DFT results

We ran r2SCAN meta-GGA on the Σ99 (771)[1-10] symmetric tilt grain boundary in diamond-cubic Si (remark: a lower structure may exist; may depend on the cell's size) and found that its shortest Si-Si distance is 2.28 Å. When cobalt disilicide [Fm-3m, #225] (fluorite structure, (001)[100] shear, other stress components relaxed) is calculated with r2SCAN meta-GGA (remark: past the first instability in r2SCAN), the smallest silicon–silicon separation at maximum stress between atoms that were neighbours at zero strain is 2.42 Å, the d_max(Si–Si) at peak stress over the neighbour pairs of the undeformed lattice is 3.31 Å, the shortest interatomic distance d(Co–Si) at the highest stress for pairs that were neighbours before straining is 2.27 Å and the length of the longest original Co–Si bond at the stress maximum is 2.42 Å. We ran r2SCAN meta-GGA on the [010]-tilt symmetric (501) grain boundary in WSi2 (C11b structure) and found that its minimum Si-Si distance is 2.26 Å, its nearest-neighbour Si–W spacing (minimum) is 2.50 Å and its minimum W-W distance is 2.87 Å. When Si on Ti sites of the (113) twin boundary in the C54 polymorph of TiSi2 (1.4 solute atoms per nm², with a the shortest axis and c the longest) is calculated with r2SCAN meta-GGA, the minimum Si-Si distance is 2.52 Å, the nearest-neighbour Si–Ti spacing (minimum) is 2.68 Å, the net atomic charge of the Si solute from Bader analysis is -0.27 e and the normal expansion relative to the clean grain boundary is 0.00 Å.